Boltzmann equation in PET-MAD, on a structure that the potential relaxed and DFT didn't gives Cs2Zn3S4 (Ibam) (temperature: 300) a mean LTC at 300 K (phonon Boltzmann equation, machine-learned force field) of 1.19 W/mK, a maximum directional lattice thermal conductivity κ_lat at T = 300 K (BTE with MLIP force constants) of 1.42 W/mK, a lowest principal lattice thermal conductivity (LTC) at 300 K from a phonon BTE calculation with a machine learning potential (MLP) of 0.91 W/mK, a κ_L,max/κ_L,min at 300 K (MLIP, BTE) of 1.57, an average lattice thermal conductivity without isotope scattering at 300 K from the Boltzmann transport equation with a machine-learned interatomic potential of 1.20 W/mK and a MLIP-BTE average phonon linewidth normalized by frequency at 300 K of 3.64 %.
In experiments on TiAl (L1_0, P4/mmm), the cohesive energy is 4.51 eV per atom. In experiments on TiAl (γ, P4/mmm), the density is 3.7 g/cm³. r²SCAN predicts that gamma TiAl has a density ρ of 3.86 g cm⁻³, an energy relative to the most stable decomposition products of -22 meV per atom, a cohesive energy (E_coh) of 4.58 eV atom⁻¹ and a total DOS at the Fermi energy of 0.76 per eV per atom.
r2SCAN+U gives CeCr(BO3)2 (R-3) a rigidity modulus of 59 GPa and a Young's modulus of 158 GPa.
r2SCAN+U predicts that Mn₃Cr(PO₄)₄ (P1, #1) has a maximum magnetic moment on an individual atom of 3.30 μB, a μ_0M_s of 0.04 T and an energy advantage of parallel spin alignment over the best alternative arrangement of -7 meV per magnetic atom.